non-crystalline SiO2 with 4.1 surface OH groups per square nanometer, reaction O-H* + Hf(MeCp)2Me(OMe) → O-Hf(MeCp)2(OMe)* + CH4 (Hf(MeCp)2Me(OMe) = methoxo(methyl)bis(methylcyclopentadienyl)hafnium) at a full inhibitor layer of (dimethylamino)trimethylsilane (bound by SiMe3(NMe2) + H* → SiC3H9* + C2H7N; 2.8 per nm²), supercell area 1.45 nm², p_gas = 10 Pa
functional: transition-state theory on r2SCAN+rVV10
remark: not checked against measurements; a structure isn't fully relaxed; from a constrained structure, not a true saddle; one patch of a glass that a learned potential made; the final products' energy is unknown; the slab has a lower form; with estimated vibrations
log10 of the net rate per site in s⁻¹, ignoring competing reactions (150 °C): -36.9
log10 of the net rate per site in s⁻¹, ignoring competing reactions (250 °C): -30.6
log10 of the net rate per site in s⁻¹, ignoring competing reactions (350 °C): -26.3

bare amorphous Al2O3 substrate, reaction O-[C4H12NSi]* + MoO2Cl2 → O-MoOCl2(O[C4H12NSi])* at a full inhibitor layer of (dimethylamino)trimethylsilane (bound by SiMe3(NMe2) → SiC4H12N* + CH3*; 0.9 per nm²), supercell area 1.11 nm², p_gas = 10 Pa
functional: transition-state theory on r2SCAN+rVV10
remark: not checked against measurements; an unconfirmed saddle; one patch of a glass that a learned potential made; the product can fall back, so it assumes a further step that takes 1 s; with estimated vibrations
log10 of the net rate per site in s⁻¹, ignoring competing reactions (250 °C): -13.6
log10 of the net rate per site in s⁻¹, ignoring competing reactions (400 °C): -9.6
log10 of the net rate per site in s⁻¹, ignoring competing reactions (550 °C): -9.8

bare (0001) face of ruthenium, reaction Hf(NO3)4 → HfN4O12* (with its ring open) at a full inhibitor layer of butanethiol (bound by BuSH → C4H9S* + ½ H2; 5.7 per nm²), supercell area 1.57 nm², p_gas = 10 Pa
functional: transition-state theory on rev-vdW-DF2//r2SCAN+rVV10
remark: not checked against measurements; a product has no bond to the surface, and might desorb; an unconfirmed saddle; the adsorbed precursor is ionized, so this holds only at about one per cell; the inhibitors move aside, over an unknown barrier; with estimated vibrations
log10 of the net rate per site in s⁻¹, ignoring competing reactions (150 °C): -29.1
log10 of the net rate per site in s⁻¹, ignoring competing reactions (250 °C): -24.0
log10 of the net rate per site in s⁻¹, ignoring competing reactions (350 °C): -20.4

non-crystalline HfO2 with 6.7 surface OH groups per square nanometer, reaction O-H* + Hf(NMe2)4 → O-Hf(NMe2)3* + HNMe2 (Hf(NMe2)4 = tetrakis(dimethylamido)hafnium) at a full inhibitor layer of (dimethylamino)trimethylsilane (bound by SiMe3(NMe2) + H* → SiC3H9* + C2H7N; 2.5 per nm²), supercell area 1.19 nm², p_gas = 10 Pa
functional: transition-state theory on rev-vdW-DF2//r2SCAN+rVV10
remark: not checked against measurements; a surface atom is drawn up, over an unknown barrier; one patch of a glass that a learned potential made; the top may be a constrained point on the way into the layer; with estimated vibrations
log10 of the net rate per site in s⁻¹, ignoring competing reactions (150 °C): -16.4
log10 of the net rate per site in s⁻¹, ignoring competing reactions (250 °C): -14.3
log10 of the net rate per site in s⁻¹, ignoring competing reactions (350 °C): -12.9

bare TiN(100), reaction MoO2Cl2 → MoO2Cl* + Cl* at a full inhibitor layer of diethyl sulfide (bound by Et2S → C2H5S* + C2H5*; 2.2 per nm²), 1.78 nm² cell, gas at 10 Pa
functional: transition-state theory on rev-vdW-DF2//r2SCAN+rVV10
remark: not checked against measurements; its electronic state is in doubt; the product can fall back, so it assumes a further step that takes 1 s; with estimated vibrations
log10 of the net rate per site in s⁻¹, ignoring competing reactions (250 °C): 2.6
log10 of the net rate per site in s⁻¹, ignoring competing reactions (400 °C): 2.3
log10 of the net rate per site in s⁻¹, ignoring competing reactions (550 °C): 1.7

clean NiAl(110), reaction MoCl5 → MoCl4* + Cl*, supercell area 0.92 nm², p_gas = 10 Pa
functional: transition-state theory on r2SCAN+rVV10
remark: this method missed its lab check on sticking probabilities; a higher saddle may lie on the way; an upper limit; no saddle was found
log10 of the net rate per site in s⁻¹, ignoring competing reactions (150 °C): 4.2
log10 of the net rate per site in s⁻¹, ignoring competing reactions (250 °C): 4.1
log10 of the net rate per site in s⁻¹, ignoring competing reactions (350 °C): 4.1
log10 of the net rate per site in s⁻¹, ignoring competing reactions (450 °C): 4.1

non-crystalline Si3N4 with 4.3 surface NH2 and 4.3 surface NH per square nanometer, reaction N-H* + HfCl4 → N-HfCl3* + HCl at a full inhibitor layer of butylamine (bound by BuNH2 → C4H11N*; 1.7 per nm²), supercell area 1.16 nm², p_gas = 10 Pa
functional: transition-state theory on optB88-vdW//r2SCAN+rVV10
remark: not checked against measurements; its edge-sharing tetrahedra may be unusually reactive; no saddle was found; one patch of a glass that a learned potential made; the products lie above the transition state; the slab has a lower form; with estimated vibrations
log10 of the net rate per site in s⁻¹, ignoring competing reactions (150 °C): 3.4
log10 of the net rate per site in s⁻¹, ignoring competing reactions (250 °C): 4.1
log10 of the net rate per site in s⁻¹, ignoring competing reactions (350 °C): 4.1

bare (110) face of tungsten, reaction [C2H3O2]* + MoF6 → F* + [C2H3O2]MoF5* at a full inhibitor layer of acetic acid (bound by AcOH → C2H3O2* + ½ H2; 7.4 per nm²), less one molecule per cell,, supercell area 1.48 nm², p_gas = 10 Pa
functional: transition-state theory on r2SCAN+rVV10
remark: not checked against measurements; each molecule is taken to wait as the bound ion; from a constrained structure, not a true saddle; its electronic state is in doubt; the adsorbed precursor is ionized, so this holds only at about one per cell; the final products' energy is unknown; with estimated vibrations
log10 of the net rate per site in s⁻¹, ignoring competing reactions (250 °C): -14.1
log10 of the net rate per site in s⁻¹, ignoring competing reactions (400 °C): -8.3
log10 of the net rate per site in s⁻¹, ignoring competing reactions (550 °C): -4.8

bare Cu(111), reaction Mo(MeCp)(CO)2(NO) → C8H6MoNO3* + H* (by C-H scission; Mo(MeCp)(CO)2(NO) = dicarbonyl(methylcyclopentadienyl)(nitrosyl)molybdenum), 0.88 nm² cell, gas at 10 Pa
functional: transition-state theory on r2SCAN+rVV10
remark: this method missed its lab check on sticking probabilities; a lower path may exist; assumes that the H is carried off; with estimated vibrations
log10 of the net rate per site in s⁻¹, ignoring competing reactions (150 °C): -5.0
log10 of the net rate per site in s⁻¹, ignoring competing reactions (250 °C): -4.0
log10 of the net rate per site in s⁻¹, ignoring competing reactions (350 °C): -3.6
log10 of the net rate per site in s⁻¹, ignoring competing reactions (450 °C): -3.3

amorphous Si2N2O with 1.7 NH2, 3.4 OH and 3.4 NH per nm², reaction N-H* + SiH4 → N-SiH3* + H2, 1.18 nm² cell, gas at 10 Pa
functional: transition-state theory on rev-vdW-DF2//r2SCAN+rVV10
remark: this method missed its lab check on sticking probabilities; its edge-sharing tetrahedra may be unusually reactive; one patch of a glass that a learned potential made; the slab has a lower form; with estimated vibrations
log10 of the net rate per site in s⁻¹, ignoring competing reactions (150 °C): -13.4
log10 of the net rate per site in s⁻¹, ignoring competing reactions (250 °C): -10.7
log10 of the net rate per site in s⁻¹, ignoring competing reactions (350 °C): -8.9
log10 of the net rate per site in s⁻¹, ignoring competing reactions (450 °C): -7.5

bare (111) face of platinum, reaction HfCp2Cl2 → Hf(C5H5)2Cl* + Cl* (HfCp2Cl2 = dichlorobis(cyclopentadienyl)hafnium), supercell area 1.07 nm², p_gas = 10 Pa
functional: transition-state theory on rev-vdW-DF2//r2SCAN+rVV10
remark: this method missed its lab check on sticking probabilities; a lower, reacted state exists; its electronic state is in doubt; the product can fall back, so it assumes a further step that takes 1 s; the saddle covers only part of the step; the saddle may be that of another motion
log10 of the net rate per site in s⁻¹, ignoring competing reactions (150 °C): -2.5
log10 of the net rate per site in s⁻¹, ignoring competing reactions (250 °C): -4.6
log10 of the net rate per site in s⁻¹, ignoring competing reactions (350 °C): -6.1
log10 of the net rate per site in s⁻¹, ignoring competing reactions (450 °C): -7.1

Si(100)-(2×1) with two H per dimer, one on each dimer atom, reaction Si-H* + Mo(PhEt)2 → Si-Mo(PhEt)(PhEt·H)* (Mo(PhEt)2 = bis(ethylbenzene)molybdenum), supercell area 1.18 nm², p_gas = 10 Pa
functional: transition-state theory on r2SCAN+rVV10
remark: this method missed its lab check on sticking probabilities; a lower path may exist; a structure isn't fully relaxed; an electron probably moves on adsorption; crowded by its periodic images; the product can fall back, so it assumes a further step that takes 1 s; the saddle may be that of another motion
log10 of the net rate per site in s⁻¹, ignoring competing reactions (150 °C): -17.9
log10 of the net rate per site in s⁻¹, ignoring competing reactions (250 °C): -17.4
log10 of the net rate per site in s⁻¹, ignoring competing reactions (350 °C): -17.0
log10 of the net rate per site in s⁻¹, ignoring competing reactions (450 °C): -16.7

bare Mo(110), reaction MoCp2H2 → MoH(C5H5)2* + H* (MoCp2H2 = bis(cyclopentadienyl)dihydridomolybdenum) at a full inhibitor layer of acetylacetone (enol) (bound by Hacac → C5H7O2* + ½ H2; 3.3 per nm²), 1.54 nm² cell, gas at 10 Pa
functional: transition-state theory on rev-vdW-DF2//r2SCAN+rVV10
remark: not checked against measurements; a structure isn't fully relaxed; from a constrained structure, not a true saddle; the final products' energy is unknown; the top may be a constrained point on the way into the layer; with estimated vibrations
log10 of the net rate per site in s⁻¹, ignoring competing reactions (150 °C): -65.0
log10 of the net rate per site in s⁻¹, ignoring competing reactions (250 °C): -52.8
log10 of the net rate per site in s⁻¹, ignoring competing reactions (350 °C): -44.5

hydroxylated m-ZrO2(-111), bridging OH coverage 4.5 nm⁻², reaction [C4H8O]H* + Hf(NMe2)4 → [C4H8O]Hf(NMe2)3* + HNMe2 (Hf(NMe2)4 = tetrakis(dimethylamido)hafnium) at a full inhibitor layer of butanal (bound by butanal + H* → C4H9O*; 3.0 per nm²), less one molecule per cell,, supercell area 1.33 nm², p_gas = 10 Pa
functional: transition-state theory on ωB97M-V//r2SCAN+rVV10
remark: not checked against measurements; an unconfirmed saddle; the separated products may be too high; with estimated vibrations
log10 of the net rate per site in s⁻¹, ignoring competing reactions (150 °C): -5.5
log10 of the net rate per site in s⁻¹, ignoring competing reactions (250 °C): -2.0
log10 of the net rate per site in s⁻¹, ignoring competing reactions (350 °C): -1.1